rev-vdW-DF2 gives *SiBr₂N(CH₃)₂ → *SiBrN(CH₃)₂ + *Br on C54-TiSi₂(111) (Si-terminated) a Si-Br distance in the transition state (breaking bond) of 3.03 Å, a magnitude of the transition state's imaginary frequency (rigid slab) of 80 cm-1, a net Bader charge on the adsorbate in the transition state of -0.84 e and a zero-point correction to the forward barrier of -0.02 eV.

rev-vdW-DF2 gives cleavage of bromine from surface-bound SiBr₂, with SiBr and Br both staying adsorbed, on tetragonal WSi₂(112) terminated by silicon a Si-Br distance in the transition state (breaking bond) of 2.44 Å, a magnitude of the transition state's imaginary frequency (rigid slab) of 35 cm-1, a net Bader charge on the adsorbate in the transition state of -0.32 e and a zero-point correction to the forward barrier of -0.01 eV.